compound	symmetry	theory	formation energy [eV/atom]
PdPt9In2	P4/mmm	DFT-r2SCAN	-0.29